{"compound": "α-cristobalite SiO2(101) with a single-silanol density of 4.9 nm⁻²", "system": "band of the O-H stretch of weakly hydrogen-bonded OH bonded to Si (one mode per cell) at the reacting site before the step La-O-H* + Hf(NMe2)4 → La-O-Hf(NMe2)3* + HNMe2 (earlier: LaCp3 binds at O-H and loses Cp as CpH, then H2O replaces the grafted group's Cp with OH, releasing CpH (twice)), cell area 1.6 nm²", "method": "rev-vdW-DF2", "remark": "not checked against measurements; other bonds also changed, which the equation doesn't show", "integrated IR absorption intensity per cell, polarised along the surface normal [km/mol]": 13}